We ran r²SCAN on ordered Cu4Sn0.5Ge0.5 (P422, #89) (remark: doubtful: the cell and its end members may not have kept one structure) and found that its energy of mixing from Cu4Ge and Cu4Sn in the P4/nbm structure is 18.71 meV/atom.